Simulation summary

Formula  Space group  Theory  Result
ThCu2Ga2  P4/nmm  r2SCAN  degree of elongation of the equilibrium particle shape 1.01; flatness of the equilibrium crystal shape 1; fractional area of the dominant set of symmetry-equivalent faces on the Wulff polyhedron 35 %; average surface energy γ_avg of the Wulff particle 1.48 J/m2; formation energy of a 5 nm nanoparticle -0.276 eV atom⁻¹; sphericity of the Wulff shape 0.96
CaNi3Ga2  P6/mmm, #191  r²SCAN+rVV10  degree of elongation of the equilibrium particle shape 1.11; flatness of the equilibrium crystal shape 1; fractional area of the dominant set of symmetry-equivalent faces on the Wulff polyhedron 34 %; average surface energy γ_avg of the Wulff particle 1.782 J/m2; formation energy of a 5 nm nanoparticle -0.258 eV atom⁻¹; sphericity of the Wulff shape 0.96
MnCu4Sn  F-43m, #216  r2SCAN  degree of elongation of the equilibrium particle shape 1; flatness of the equilibrium crystal shape 1; average surface energy γ_avg of the Wulff particle 1.421 J/m2; formation energy of a 5 nm nanoparticle 0.112 eV atom⁻¹; sphericity of the Wulff shape 0.98
Tl2MnGeTe4  I-42m, #121  r²SCAN+rVV10  degree of elongation of the equilibrium particle shape 1.816; flatness of the equilibrium crystal shape 1; fractional area of the dominant set of symmetry-equivalent faces on the Wulff polyhedron 32 %; average surface energy γ_avg of the Wulff particle 0.37 J/m2; formation energy of a 5 nm nanoparticle -0.243 eV atom⁻¹; sphericity of the Wulff shape 0.92
Ga4As3P  P-43m  r²SCAN+rVV10  degree of elongation of the equilibrium particle shape 1; flatness of the equilibrium crystal shape 1; fractional area of the dominant set of symmetry-equivalent faces on the Wulff polyhedron 96 %; average surface energy γ_avg of the Wulff particle 0.91 J/m2; formation energy of a 5 nm nanoparticle -0.291 eV atom⁻¹; sphericity of the Wulff shape 0.914
Y4GaN3  P63/mmc  r2SCAN  degree of elongation of the equilibrium particle shape 1.15; flatness of the equilibrium crystal shape 1; average surface energy γ_avg of the Wulff particle 1.53 J/m2; formation energy of a 5 nm nanoparticle -1.373 eV atom⁻¹; sphericity of the Wulff shape 0.96; proportion of the equilibrium crystal habit covered by {0001} faces 3.7 %
HfAu  P4/nmm  r2SCAN  degree of elongation of the equilibrium particle shape 1; flatness of the equilibrium crystal shape 1.09; fractional area of the dominant set of symmetry-equivalent faces on the Wulff polyhedron 39 %; average surface energy γ_avg of the Wulff particle 1.73 J/m2; formation energy of a 5 nm nanoparticle -0.315 eV atom⁻¹; sphericity of the Wulff shape 0.93
Bi10Te3  R-3m, #166  r²SCAN+D4  degree of elongation of the equilibrium particle shape 1; flatness of the equilibrium crystal shape 2.17; fractional area of the dominant set of symmetry-equivalent faces on the Wulff polyhedron 44 %; average surface energy γ_avg of the Wulff particle 0.33 J/m2; formation energy of a 5 nm nanoparticle 0.003 eV atom⁻¹; sphericity of the Wulff shape 0.82
Ni6Zn3In  P21/m  r²SCAN+rVV10  degree of elongation of the equilibrium particle shape 1; flatness of the equilibrium crystal shape 1.05; fractional area of the dominant set of symmetry-equivalent faces on the Wulff polyhedron 29 %; average surface energy γ_avg of the Wulff particle 1.967 J/m2; formation energy of a 5 nm nanoparticle 0.030 eV atom⁻¹; sphericity of the Wulff shape 0.93
Mn2Pd6Cu  P42/mnm  r2SCAN  degree of elongation of the equilibrium particle shape 1.02; flatness of the equilibrium crystal shape 1; average surface energy γ_avg of the Wulff particle 1.59 J/m2; formation energy of a 5 nm nanoparticle -0.155 eV atom⁻¹; sphericity of the Wulff shape 0.93
Hf4Ni4Si7  I4/mmm, #139  r2SCAN  degree of elongation of the equilibrium particle shape 1; flatness of the equilibrium crystal shape 1.06; fractional area of the dominant set of symmetry-equivalent faces on the Wulff polyhedron 25.3 %; average surface energy γ_avg of the Wulff particle 1.96 J/m2; formation energy of a 5 nm nanoparticle -0.537 eV atom⁻¹; sphericity of the Wulff shape 0.97
Mn4FeGa  C2/m, #12  r2SCAN  degree of elongation of the equilibrium particle shape 1.06; flatness of the equilibrium crystal shape 1; fractional area of the dominant set of symmetry-equivalent faces on the Wulff polyhedron 28 %; average surface energy γ_avg of the Wulff particle 1.78 J/m2; formation energy of a 5 nm nanoparticle 0.078 eV atom⁻¹; sphericity of the Wulff shape 0.94
Sc2BC2  I4/mmm, #139  r²SCAN+rVV10  degree of elongation of the equilibrium particle shape 1.43; flatness of the equilibrium crystal shape 1; fractional area of the dominant set of symmetry-equivalent faces on the Wulff polyhedron 66 %; average surface energy γ_avg of the Wulff particle 1.74 J/m2; formation energy of a 5 nm nanoparticle -0.539 eV atom⁻¹; sphericity of the Wulff shape 0.83
scheelite-type BaWO4  I41/a  r²SCAN+rVV10  degree of elongation of the equilibrium particle shape 1; flatness of the equilibrium crystal shape 1.16; fractional area of the dominant set of symmetry-equivalent faces on the Wulff polyhedron 41 %; average surface energy γ_avg of the Wulff particle 0.66 J/m2; formation energy of a 5 nm nanoparticle -2.815 eV atom⁻¹; sphericity of the Wulff shape 0.93
tau-Hf2Co21B6  -  r2SCAN  degree of elongation of the equilibrium particle shape 1; flatness of the equilibrium crystal shape 1; average surface energy γ_avg of the Wulff particle 2.63 J/m2; formation energy of a 5 nm nanoparticle -0.012 eV atom⁻¹; sphericity of the Wulff shape 0.97
MAB phase Mn2AlB2  Cmmm, #65  r2SCAN  degree of elongation of the equilibrium particle shape 1.25; flatness of the equilibrium crystal shape 1.008; fractional area of the dominant set of symmetry-equivalent faces on the Wulff polyhedron 43 %; average surface energy γ_avg of the Wulff particle 2.03 J/m2; formation energy of a 5 nm nanoparticle -0.239 eV atom⁻¹; sphericity of the Wulff shape 0.91
BaSnAs2  I4/mcm  r²SCAN+rVV10  degree of elongation of the equilibrium particle shape 1.11; flatness of the equilibrium crystal shape 1; fractional area of the dominant set of symmetry-equivalent faces on the Wulff polyhedron 44 %; average surface energy γ_avg of the Wulff particle 0.655 J/m2; formation energy of a 5 nm nanoparticle -0.654 eV atom⁻¹; sphericity of the Wulff shape 0.97
Pd5Ag2Bi  I4/mmm  r2SCAN  degree of elongation of the equilibrium particle shape 1.01; flatness of the equilibrium crystal shape 1; average surface energy γ_avg of the Wulff particle 1.149 J/m2; formation energy of a 5 nm nanoparticle -0.016 eV atom⁻¹; sphericity of the Wulff shape 0.93
Fe13Ir3  P4/mmm, #123  r2SCAN  degree of elongation of the equilibrium particle shape 1; flatness of the equilibrium crystal shape 1; average surface energy γ_avg of the Wulff particle 2.62 J/m2; formation energy of a 5 nm nanoparticle 0.118 eV atom⁻¹; sphericity of the Wulff shape 0.98
La3ZnO  Imma, #74  r²SCAN+rVV10  degree of elongation of the equilibrium particle shape 1.04; flatness of the equilibrium crystal shape 1.008; fractional area of the dominant set of symmetry-equivalent faces on the Wulff polyhedron 18 %; average surface energy γ_avg of the Wulff particle 1.09 J/m2; formation energy of a 5 nm nanoparticle -1.168 eV atom⁻¹; sphericity of the Wulff shape 0.97
SrN2  I4/mmm, #139  r2SCAN  degree of elongation of the equilibrium particle shape 1.36; flatness of the equilibrium crystal shape 1; fractional area of the dominant set of symmetry-equivalent faces on the Wulff polyhedron 73 %; average surface energy γ_avg of the Wulff particle 0.50 J/m2; formation energy of a 5 nm nanoparticle -0.582 eV atom⁻¹
Ga7AlBi8  F-43m  r²SCAN+rVV10  degree of elongation of the equilibrium particle shape 1; flatness of the equilibrium crystal shape 1; average surface energy γ_avg of the Wulff particle 0.54 J/m2; formation energy of a 5 nm nanoparticle 0.147 eV atom⁻¹; sphericity of the Wulff shape 0.92
Y2NiGa  P2_1/m, #11  r2SCAN  degree of elongation of the equilibrium particle shape 1.09; flatness of the equilibrium crystal shape 1.18; fractional area of the dominant set of symmetry-equivalent faces on the Wulff polyhedron 27 %; average surface energy γ_avg of the Wulff particle 1.13 J/m2; formation energy of a 5 nm nanoparticle -0.324 eV atom⁻¹; sphericity of the Wulff shape 0.91
Y5Si3N9  Cmce, #64  r2SCAN  degree of elongation of the equilibrium particle shape 1.06; flatness of the equilibrium crystal shape 1.29; fractional area of the dominant set of symmetry-equivalent faces on the Wulff polyhedron 22 %; average surface energy γ_avg of the Wulff particle 1.71 J/m2; formation energy of a 5 nm nanoparticle -1.463 eV atom⁻¹; sphericity of the Wulff shape 0.95